DFT results

With DFT-r2SCAN, we obtain for AlGaAg2O4 (space group #164) an rms vibrational amplitude of oxygen in the c direction at 298 K of 0.068 angstrom and an rms displacement of O perpendicular to c at 298 K of 0.071 angstrom. Calculations on Sn2FeMgO6 (space group #1) with r2SCAN+U yield a square root of the a-axis mean-square displacement of Sn at 298 K of 0.056 angstrom, a b-axis RMS displacement of Sn at 298 K of 0.057 angstrom, an rms vibrational amplitude of tin in the c direction at 298 K of 0.064 angstrom, a square root of the a-axis mean-square displacement of O at 298 K of 0.071 angstrom, a b-axis RMS displacement of O at 298 K of 0.072 angstrom and an rms vibrational amplitude of oxygen in the c direction at 298 K of 0.076 angstrom. Calculations on NiFeO5P (space group #62) with r2SCAN+U yield a square root of the a-axis mean-square displacement of P at 298 K of 0.065 angstrom, a b-axis RMS displacement of P at 298 K of 0.059 angstrom, an rms vibrational amplitude of phosphorus in the c direction at 298 K of 0.066 angstrom, a square root of the a-axis mean-square displacement of O at 298 K of 0.087 angstrom, a b-axis RMS displacement of O at 298 K of 0.085 angstrom and an rms vibrational amplitude of oxygen in the c direction at 298 K of 0.085 angstrom. Calculations on Al3BC3 (space group #185) with DFT-r2SCAN yield an rms vibrational amplitude of aluminum in the c direction at 298 K of 0.070 angstrom, an rms displacement of Al perpendicular to c at 298 K of 0.064 angstrom, an rms vibrational amplitude of boron in the c direction at 298 K of 0.066 angstrom, an rms displacement of B perpendicular to c at 298 K of 0.073 angstrom, an rms vibrational amplitude of carbon in the c direction at 298 K of 0.064 angstrom and an rms displacement of C perpendicular to c at 298 K of 0.068 angstrom. Calculations on GaBa2AsO (space group #11) with r2SCAN+rVV10 yield a square root of the a-axis mean-square displacement of As at 298 K of 0.112 angstrom, a b-axis RMS displacement of As at 298 K of 0.098 angstrom, an rms vibrational amplitude of arsenic in the c direction at 298 K of 0.118 angstrom, a square root of the a-axis mean-square displacement of O at 298 K of 0.120 angstrom, a b-axis RMS displacement of O at 298 K of 0.103 angstrom and an rms vibrational amplitude of oxygen in the c direction at 298 K of 0.140 angstrom. With DFT-r2SCAN, we obtain for bismuth dioxide (space group #15) a square root of the a-axis mean-square displacement of Bi at 298 K of 0.077 angstrom, a b-axis RMS displacement of Bi at 298 K of 0.071 angstrom, an rms vibrational amplitude of bismuth in the c direction at 298 K of 0.076 angstrom, a square root of the a-axis mean-square displacement of O at 298 K of 0.091 angstrom, a b-axis RMS displacement of O at 298 K of 0.102 angstrom and an rms vibrational amplitude of oxygen in the c direction at 298 K of 0.095 angstrom. Calculations on magnesium tungstate (space group #60) with DFT-r2SCAN yield a square root of the a-axis mean-square displacement of O at 298 K of 0.081 angstrom, a b-axis RMS displacement of O at 298 K of 0.079 angstrom and an rms vibrational amplitude of oxygen in the c direction at 298 K of 0.073 angstrom. Calculations on VSiO3 (space group C2/c) with r2SCAN+U yield a square root of the a-axis mean-square displacement of O at 298 K of 0.073 angstrom, a b-axis RMS displacement of O at 298 K of 0.074 angstrom and an rms vibrational amplitude of oxygen in the c direction at 298 K of 0.071 angstrom. With DFT-r2SCAN, we obtain for Mg3Si9B36C (space group #160) an rms vibrational amplitude of magnesium in the c direction at 298 K of 0.204 angstrom, an rms displacement of Mg perpendicular to c at 298 K of 0.141 angstrom, an rms vibrational amplitude of silicon in the c direction at 298 K of 0.060 angstrom, an rms displacement of Si perpendicular to c at 298 K of 0.060 angstrom, an rms vibrational amplitude of boron in the c direction at 298 K of 0.061 angstrom and an rms displacement of B perpendicular to c at 298 K of 0.060 angstrom. With DFT-r2SCAN, we obtain for Ca5SeS4 (space group C2/m) a square root of the a-axis mean-square displacement of S at 298 K of 0.087 angstrom, a b-axis RMS displacement of S at 298 K of 0.087 angstrom and an rms vibrational amplitude of sulfur in the c direction at 298 K of 0.087 angstrom. With DFT-r2SCAN, we obtain for AgHg2GaS4 (space group I-42m) an rms vibrational amplitude of sulfur in the c direction at 298 K of 0.130 angstrom and an rms displacement of S perpendicular to c at 298 K of 0.129 angstrom. With DFT-r2SCAN, we obtain for rubidium carbonate (space group #14) a square root of the a-axis mean-square displacement of Rb at 298 K of 0.135 angstrom, a b-axis RMS displacement of Rb at 298 K of 0.143 angstrom, an rms vibrational amplitude of rubidium in the c direction at 298 K of 0.166 angstrom, a square root of the a-axis mean-square displacement of C at 298 K of 0.111 angstrom, a b-axis RMS displacement of C at 298 K of 0.120 angstrom and an rms vibrational amplitude of carbon in the c direction at 298 K of 0.138 angstrom. Calculations on 6H-perovskite Ru2HoBa3O9 with DFT-r2SCAN yield an rms vibrational amplitude of oxygen in the c direction at 298 K of 0.093 angstrom and an rms displacement of O perpendicular to c at 298 K of 0.096 angstrom. With r2SCAN+rVV10, we obtain for Ba5Se4S (space group #71) a square root of the a-axis mean-square displacement of S at 298 K of 0.108 angstrom, a b-axis RMS displacement of S at 298 K of 0.116 angstrom and an rms vibrational amplitude of sulfur in the c direction at 298 K of 0.109 angstrom. With r2SCAN+U, we obtain for NiSiB2O6 (space group #148) an rms vibrational amplitude of oxygen in the c direction at 298 K of 0.069 angstrom and an rms displacement of O perpendicular to c at 298 K of 0.056 angstrom. Calculations on MgCaSrSi2O7 (space group #4) with DFT-r2SCAN yield a square root of the a-axis mean-square displacement of Sr at 298 K of 0.085 angstrom, a b-axis RMS displacement of Sr at 298 K of 0.089 angstrom, an rms vibrational amplitude of strontium in the c direction at 298 K of 0.093 angstrom, a square root of the a-axis mean-square displacement of Ca at 298 K of 0.098 angstrom, a b-axis RMS displacement of Ca at 298 K of 0.123 angstrom and an rms vibrational amplitude of calcium in the c direction at 298 K of 0.106 angstrom. Calculations on InPdCa (space group #62) with DFT-r2SCAN yield a square root of the a-axis mean-square displacement of Ca at 298 K of 0.107 angstrom, a b-axis RMS displacement of Ca at 298 K of 0.112 angstrom, an rms vibrational amplitude of calcium in the c direction at 298 K of 0.107 angstrom, a square root of the a-axis mean-square displacement of Pd at 298 K of 0.110 angstrom, a b-axis RMS displacement of Pd at 298 K of 0.106 angstrom and an rms vibrational amplitude of palladium in the c direction at 298 K of 0.105 angstrom. With r2SCAN+U, we obtain for CrGaO3 (space group #15) a square root of the a-axis mean-square displacement of O at 298 K of 0.075 angstrom, a b-axis RMS displacement of O at 298 K of 0.071 angstrom and an rms vibrational amplitude of oxygen in the c direction at 298 K of 0.067 angstrom. With DFT-r2SCAN, we obtain for NbNd2KO6 (space group #12) a square root of the a-axis mean-square displacement of Nb at 298 K of 0.064 angstrom, a b-axis RMS displacement of Nb at 298 K of 0.064 angstrom, an rms vibrational amplitude of niobium in the c direction at 298 K of 0.061 angstrom, a square root of the a-axis mean-square displacement of O at 298 K of 0.084 angstrom, a b-axis RMS displacement of O at 298 K of 0.085 angstrom and an rms vibrational amplitude of oxygen in the c direction at 298 K of 0.090 angstrom. With DFT-r2SCAN, we obtain for Sr2Fe2OS2F2 (space group I4/mmm) an rms vibrational amplitude of sulfur in the c direction at 298 K of 0.087 angstrom, an rms displacement of S perpendicular to c at 298 K of 0.093 angstrom, an rms vibrational amplitude of fluorine in the c direction at 298 K of 0.104 angstrom and an rms displacement of F perpendicular to c at 298 K of 0.094 angstrom. Calculations on trinickel boride (space group #62) with DFT-r2SCAN yield a square root of the a-axis mean-square displacement of Ni at 298 K of 0.070 angstrom, a b-axis RMS displacement of Ni at 298 K of 0.064 angstrom, an rms vibrational amplitude of nickel in the c direction at 298 K of 0.070 angstrom, a square root of the a-axis mean-square displacement of B at 298 K of 0.069 angstrom, a b-axis RMS displacement of B at 298 K of 0.082 angstrom and an rms vibrational amplitude of boron in the c direction at 298 K of 0.084 angstrom. With r2SCAN+rVV10, we obtain for Y2TeS2 (space group Immm) a square root of the a-axis mean-square displacement of Y at 298 K of 0.087 angstrom, a b-axis RMS displacement of Y at 298 K of 0.087 angstrom, an rms vibrational amplitude of yttrium in the c direction at 298 K of 0.100 angstrom, a square root of the a-axis mean-square displacement of Te at 298 K of 0.086 angstrom, a b-axis RMS displacement of Te at 298 K of 0.304 angstrom and an rms vibrational amplitude of tellurium in the c direction at 298 K of 0.089 angstrom. Calculations on KMnCO3F (space group #188) with r2SCAN+U yield an rms vibrational amplitude of potassium in the c direction at 298 K of 0.112 angstrom, an rms displacement of K perpendicular to c at 298 K of 0.141 angstrom, an rms vibrational amplitude of manganese in the c direction at 298 K of 0.091 angstrom, an rms displacement of Mn perpendicular to c at 298 K of 0.117 angstrom, an rms vibrational amplitude of carbon in the c direction at 298 K of 0.111 angstrom and an rms displacement of C perpendicular to c at 298 K of 0.095 angstrom. With r2SCAN+rVV10, we obtain for La4N2Te2Se (space group #12) a square root of the a-axis mean-square displacement of Te at 298 K of 0.103 angstrom, a b-axis RMS displacement of Te at 298 K of 0.101 angstrom, an rms vibrational amplitude of tellurium in the c direction at 298 K of 0.101 angstrom, a square root of the a-axis mean-square displacement of Se at 298 K of 0.088 angstrom, a b-axis RMS displacement of Se at 298 K of 0.088 angstrom and an rms vibrational amplitude of selenium in the c direction at 298 K of 0.094 angstrom.